We ran PBEsol+DMFT on a (111) thin film of Br6 Cs2 Mn1 (about 12 Å thick (on the ordered crystal's own axes), with Tl for the outermost Cs) and found that its largest lasting moment of a d shell in the paramagnet is 3.355 μB and its largest instantaneous moment of a d shell is 3.562 μB.
When a (0001) thin film of Co3 Fe2 (about 10 Å thick ({111} on the underlying cubic axes)) is calculated with hybrid DFT (HSE06) (remark: not the ground state), the density of states within about 0.2 eV of the Fermi level is 0.423 states/eV per atom, the spin polarisation near the Fermi level is -48.55 % and the largest spin moment on one atom is 3.115 μB.
When the point defect Cu_i^0 in Ba3 Ni1 O9 Sb2 (P-3m1, trigonal) (30-atom cell) is calculated with hybrid DFT (HSE06), the theoretical widest gap near the Fermi level is 0.450 eV, the theoretical gap between filled and empty levels is 0.149 eV, the net spin moment of the cell is 3 μB and the largest spin moment on one atom is 1.744 μB.
When the point defect Va_Sb^0 in double perovskite Ba2LuSbO6 (40-atom cell) is calculated with PBEsol+D3(BJ), the net spin moment of the cell is 0.940 μB and the largest spin moment on one atom is 0.111 μB.
We ran DFT (r2SCAN) on the point defect Va_W^0 (6-fold site) in V8 W5 (R-3m, rhombohedral) (52-atom cell, V-rich) and found that its formation energy is 2.17 eV.
We ran hybrid DFT (HSE06) on the (010) face of Al1 In1 Te3 (Cc, monoclinic) (19.3 Å film) and found that its mean distance to the nearest neighbour is 2.617 Å, its distance between the film's outermost nuclei is 18.15 Å and its shortest distance between two atoms is 2.511 Å.
When the (010) face of S1 Se2 Sr3 (Immm, orthorhombic) (12.3 Å film) is calculated with BLYP, the ionization potential is 4.26 eV.
When Sn substituting for Al in WAl12 (Im-3) (1 in 24) is calculated with hybrid DFT (HSE06), the density of states within about 0.4 eV of the Fermi level is 0.250 states/eV per atom.
When the point defect Si_O in rock-salt barium oxide (1 in 27) is calculated with DFT (r2SCAN), the substitution energy is 8.54 eV.
We ran DFT (r2SCAN) on CrZn4Ir4 (Cm) and found that its volume is 13.9 Å³ per atom.
When As substituting for P (site 1 of 4) in HgGa4P4Se (Cm) (1 in 12) is calculated with HISS, the theoretical widest gap near the Fermi level is 2.123 eV and the theoretical gap between filled and empty levels is 2.123 eV.
We ran SOGGA11 on W substituting for Ti in TiIrSi (P31m) (1 in 9) and found that its substitution energy is 2.28 eV.